rhombohedral In$_6$GaN$_2$As$_5$ [R3m], neutral interstitial Ga, 42-atom supercell
functional: r2SCAN meta-GGA
density of states within about 0.4 eV of the Fermi energy: 0.097 states/eV per atom

BaPbCa2Te4 [P4/mmm]
functional: HSE06 hybrid DFT
atomic volume: 36.2 Å³ per atom

Sc2Zr2N3 [C2/m], (001) surface, 16.3 Å film
functional: DFT (PBEsol)
density of states within about 0.2 eV of the Fermi energy: 0.526 states/eV per atom

tetragonal Y$_4$PtIn$_3$ [P4/mmm], (110) slab, 5.0 Å thin film
functional: HSE06 hybrid DFT
WF: 3.21 eV

orthorhombic BaSiGe [Amm2]
functional: DFT (PBEsol)
mass density: 5.046 g/cc
mean nearest-neighbor separation: 2.803 Å
average distance between Si and its 3 nearest neighbours: 2.488 Å
average distance between Ge and its 3 nearest neighbours: 2.488 Å

orthorhombic CdAs$_2$ (cadmium diarsenide) [Pna2$_1$], (110) slab, 9.9 Å thin film
functional: DFT-LDA
electron affinity χ: 3.77 eV

rhombohedral Hf$_2$Zr$_2$VN$_5$ [R$\bar{3}$m], S replacing N (next to 3 Hf and 3 Zr), substitution level 1/20
functional: HISS
net spin magnetic moment per cell: 9.947 Bohr magnetons
maximum atom-resolved spin moment: 2.255 Bohr magnetons

monoclinic Zr$_6$MoAg [C2/m], (100) slab, 4.7 Å thin film
functional: BEEF-vdW
remark: doubtful: it includes the strain energy of another functional's geometry
γ$_{surf}$: 1.54 J/m^2

Ti4MnAu3 [P4/mmm], neutral Ti-on-Au antisite (13-fold site), 32-atom cell
functional: DFT (PBEsol)
average outward movement of the atoms coordinating the defect site: -0.011 Å
largest displacement of a host atom: 0.105 Å

monoclinic In$_2$Ga$_2$S$_3$Te [Pm], Mg replacing In (6-fold site), substitution level 1/8
functional: PBEsol+D3(BJ)
remark: doubtful: it includes the strain energy of another functional's geometry
ΔE$_{sub}$: -0.60 eV

hexagonal Ti$_5$Sn$_3$ [P6$_3$/mcm], Zr replacing Ti (15-fold site), substitution level 1/20
functional: HISS
density of states within about 0.4 eV of the Fermi energy: 0.447 states/eV per atom

tetragonal Pb$_2$CdS$_2$Se [I4/mmm], P replacing S, 10% P-doped
functional: DFT (PBEsol)
density of states within about 0.4 eV of the Fermi energy: 0.218 states/eV per atom